A Fe-for-Si substitution in beta-silicon nitride (P6<sub>3</sub>/m, no. 176) (charge -1, 5 unpaired electrons) was studied in r²SCAN, where its displacement of Fe from the lattice site equals 0.06 Å.